HSE06 predicts that interstitial H near the interface of SiO₂ on the polar faces of 4H-SiC (1.6 Å into the amorphous SiO2 from interface 1, the Si face, (0001), of 4H-SiC against SiO2, bonded to 1 O at charge +1, bonded to 1 Si at charge -1) (remark: one site in one model; its depth differs with its charge; this method missed its lab check) has a (+1/-1) charge transition level above the VBM of 4H-SiC of 2.55 eV, a depth of the +1/-1 charge transition level below the conduction band edge of 4H-SiC of 0.59 eV, a (+1/-1) charge transition level above the VBM of amorphous SiO₂ of 4.79 eV and a (+1/-1) charge transition level below the CBM of amorphous SiO₂ of 2.68 eV.